Simulation summary

We ran DFT (r2SCAN) on an O atom (bonded to 2 Ga and 1 Zn; 3.85 Å from the defect) at an O vacancy (charge +2; the missing O was bonded to 1 Ga and 2 Zn; nearest metals Ga at 2.0 Å, Ga at 3.0 Å, Zn at 3.0 Å, Zn at 3.0 Å and Ga at 3.1 Å) in amorphous phase of InGaZnO₄ (270 K/ps quench) (remark: not checked against measurements; a learned potential made the glass; includes a lasting rearrangement of the glass; without the cell's charged background, about 0.2 eV higher per unit of positive charge; with the core hole its sign may differ) and found that its initial-state O 1s binding-energy shift (relative to its element's mean in the defect-free film) is 0.45 eV and its initial-state O 1s binding-energy shift (relative to the same atom without the defect) is 0.20 eV.